Simulation summary

DFT-HSE06 run on Mo2RhCo [No. 123], Mo-site Nb, 1-in-16 replacement finished: substitution energy = -0.58 eV
DFT-HSE06 run on Pa3P4 [I-43d], Cl substituting for P, 1 in 16 finished: substitution energy = 0.66 eV
DFT-r2SCAN run on Ga2Al3As2Sb3 [No. 160], Al-site Sn (next to 3 As and 1 Sb), 1-in-12 replacement finished: substitution energy = 1.30 eV
r²SCAN+D3(BJ) run on TaCl4 [No. 12], Ta-site Sb, 1-in-12 replacement finished: substitution energy = 3.50 eV
DFT-PBEsol run on Sr8MgIn2 [No. 71], In-site Sn, 1-in-6 replacement finished: substitution energy = -0.65 eV
SG4 run on Ga6PAs5 [Pm], Sn substituting for Ga (site 3 of 6), 1 in 12 (remark: doubtful) finished: substitution energy = 1.17 eV
vdW-DF-cx run on Sr2IrAuC [P4/mmm], Ba substituting for Sr, 1 in 12 (remark: doubtful: it includes the strain energy of another functional's geometry) finished: substitution energy = 0.30 eV
AM05 run on CaAl4 [I4/mmm], Cd substituting for Ca, 1 in 9 (remark: doubtful: it includes the strain energy of another functional's geometry) finished: substitution energy = 2.03 eV
DFT-HSE06 run on Sc5GaN6 [C2/m], Zr substituting for Sc (site 2 of 3), 1 in 15 (remark: doubtful: it includes the strain energy of another functional's geometry) finished: substitution energy = 0.40 eV
DFT-r2SCAN run on La3Co3Sb [No. 176], Sb-site Bi, 1-in-4 replacement (remark: doubtful: the cells may differ in a second way, such as a distortion that only some of them made, so their differences needn't come from the stated change) finished: substitution energy = 0.16 eV
MACE-MPA-0+D3(BJ) (machine-learned potential) run on Cu2ZnSnS3Se [No. 1], S-site O (site 2 of 3), 1-in-12 replacement finished: substitution energy = -0.72 eV
rev-vdW-DF2 run on Ca3LaPd4 [No. 123], Ca-site Y (next to 6 Ca and 8 Pd), 1-in-12 replacement (remark: doubtful: it includes the strain energy of another functional's geometry) finished: substitution energy = -0.67 eV
optPBE-vdW run on LaPd [No. 62], Pd-site Au, 1-in-16 replacement (remark: doubtful: it includes the strain energy of another functional's geometry) finished: substitution energy = -0.04 eV
DFT-HSE06 run on Hf6VBi2 [No. 157], Bi-site Sn, 1-in-6 replacement finished: substitution energy = -0.47 eV
DFT-r2SCAN run on Mg6ZnGa [No. 69], Mg-site Au (next to 2 Ga, 8 Mg and 2 Zn), 1-in-24 replacement finished: substitution energy = -0.90 eV
MACE-MPA-0 (machine-learned potential) run on Ir2Co3 [No. 139], Ir-site Pd, 1-in-10 replacement finished: substitution energy = 0.36 eV
DFT-HSE06 run on Ba2In2O5 [No. 46], In-site Pb (6-fold site), 1-in-8 replacement (remark: doubtful) finished: substitution energy = 2.51 eV
PET-OMat-S (machine-learned potential) run on Y2CuTe [P21/m], Co substituting for Cu, 1 in 8 finished: substitution energy = 0.11 eV
DFT-PBEsol run on stannite Cu2ZnSiTe4 [I-42m], C substituting for Si, 1 in 5 finished: substitution energy = 3.45 eV
DFT (LDA) run on B1 ZnO, Zn-site Na, 1-in-27 replacement (remark: doubtful: it includes the strain energy of another functional's geometry) finished: substitution energy = 0.17 eV
SevenNet-l3i5 (machine-learned potential) run on Hf2Pt2Se3Te5 [P1], V substituting for Pt (site 2 of 2), 1 in 4 (remark: doubtful: it includes the strain energy of another functional's geometry) finished: substitution energy = 0.04 eV
SevenNet-0 (machine-learned potential) run on hcp Mg [P63/mmc], Pb substituting for Mg, 1 in 36 finished: substitution energy = -0.08 eV
DFT-PBEsol run on Hf2Co6B [No. 123], Hf-site Zr, 1-in-8 replacement finished: substitution energy = 0.16 eV
DFT-PBEsol run on Ba5Au2Ga [No. 69], Au-site Ag, 1-in-8 replacement finished: substitution energy = 0.97 eV